DFT results

Calculations on NaMnF4 (space group Cmm2) with r2SCAN+U (remark: the magnetic order is undecided) yield a total magnetic moment per atom of 0.67 Bohr magnetons per atom.
Calculations on TiMnI4 (space group R-3m, rhombohedral) with r2SCAN+U+rVV10 yield a total magnetic moment per atom of 0.00 Bohr magnetons per atom.
With r2SCAN+rVV10, we obtain for CoYI (space group P-3m1, trigonal) (remark: the magnetic order is undecided) a total magnetic moment per atom of 0.36 Bohr magnetons per atom.
Calculations on Fe2PbBaO5 (space group Imma, orthorhombic) with r2SCAN meta-GGA yield a total magnetic moment per atom of 0.00 Bohr magnetons per atom.
With r2SCAN+rVV10, we obtain for NaTbS2 (space group R-3m) (remark: 4f moments left out) a total magnetic moment per atom of 0.00 Bohr magnetons per atom.
With DFT (PBE), we obtain for alpha-Na3Hg (space group P63/mmc) a total magnetic moment per atom of 0.00 Bohr magnetons per atom.
With rev-vdW-DF2, we obtain for TlOH (space group P3m1) a total magnetic moment per atom of 0.00 Bohr magnetons per atom.
With r2SCAN meta-GGA, we obtain for ZnBe3Sc2 (space group P63/mmc, hexagonal) a total magnetic moment per atom of 0.00 Bohr magnetons per atom.
With r2SCAN meta-GGA, we obtain for BiLuF6 (space group Fm-3m, cubic) a total magnetic moment per atom of 0.00 Bohr magnetons per atom.
With r2SCAN meta-GGA, we obtain for Li2Yb3ZnSn3 (space group P-6m2) a total magnetic moment per atom of 0.00 Bohr magnetons per atom.
Calculations on gold monochloride (space group Ibam, orthorhombic) with r2SCAN+rVV10 yield a total magnetic moment per atom of 0.00 Bohr magnetons per atom.
With r2SCAN meta-GGA, we obtain for Cs3NbO6 (space group P2, monoclinic) a total magnetic moment per atom of 0.00 Bohr magnetons per atom.
With DFT (PBE), we obtain for ZrNbMoB7 (space group R-3m) a total magnetic moment per atom of 0.00 Bohr magnetons per atom.
Calculations on BaNi2P2O8 (space group R-3, rhombohedral) with r2SCAN+U yield a total magnetic moment per atom of 0.00 Bohr magnetons per atom.
With r2SCAN+rVV10, we obtain for HfGeF8 (space group P42/m, tetragonal) a total magnetic moment per atom of 0.00 Bohr magnetons per atom.
With r2SCAN meta-GGA, we obtain for BiSrCs (space group Pnma, orthorhombic) a total magnetic moment per atom of 0.00 Bohr magnetons per atom.
With r2SCAN meta-GGA, we obtain for YLi2NaP2 (space group P-3m1, trigonal) a total magnetic moment per atom of 0.00 Bohr magnetons per atom.
With HSE06 hybrid DFT, we obtain for ferroelectric LN a total magnetic moment per atom of 0.00 Bohr magnetons per atom.
With r2SCAN+rVV10, we obtain for GeHCl3 (space group Pnma) a total magnetic moment per atom of 0.00 Bohr magnetons per atom.
Calculations on cubic rubidium lead tribromide with HSEsol yield a total magnetic moment per atom of 0.00 Bohr magnetons per atom.
With r2SCAN+rVV10, we obtain for FeTiP (space group Pnma, orthorhombic) a total magnetic moment per atom of 0.00 Bohr magnetons per atom.
Calculations on ReO3Br (space group Cm, monoclinic) with r2SCAN+rVV10 yield a total magnetic moment per atom of 0.00 Bohr magnetons per atom.
Calculations on Gd6C3Cl5 (space group C2/m, monoclinic) with DFT (PBE) yield a total magnetic moment per atom of 0.00 Bohr magnetons per atom.
With HSEsol, we obtain for AgBa2P (space group Fm-3m, cubic) a total magnetic moment per atom of 0.00 Bohr magnetons per atom.
Calculations on TcTaK2N4 (space group P21, monoclinic) with r2SCAN+rVV10 yield a total magnetic moment per atom of 0.00 Bohr magnetons per atom.
With r2SCAN+rVV10, we obtain for SnBaCs2Te4 (space group I-42m, tetragonal) a total magnetic moment per atom of 0.00 Bohr magnetons per atom.
Calculations on Ir2SrP2 (space group P3121, trigonal) with DFT (PBE) yield a total magnetic moment per atom of 0.00 Bohr magnetons per atom.
Calculations on Ni7Ca3Ge2 (space group R-3m, rhombohedral) with r2SCAN meta-GGA yield a total magnetic moment per atom of 0.00 Bohr magnetons per atom.
With r2SCAN meta-GGA, we obtain for Be2Ni4KAs2 (space group I4/mmm, tetragonal) a total magnetic moment per atom of 0.00 Bohr magnetons per atom.
Calculations on ZnEuCsO3 (space group Cmcm, orthorhombic) with r2SCAN meta-GGA (remark: the magnetic order is undecided) yield a total magnetic moment per atom of 1.00 Bohr magnetons per atom.
With r2SCAN meta-GGA, we obtain for Ga4W2Y (space group I4/mmm, tetragonal) a total magnetic moment per atom of 0.00 Bohr magnetons per atom.
Calculations on MnKO2 (space group Cmcm, orthorhombic) with r2SCAN+rVV10 yield a total magnetic moment per atom of 0.00 Bohr magnetons per atom.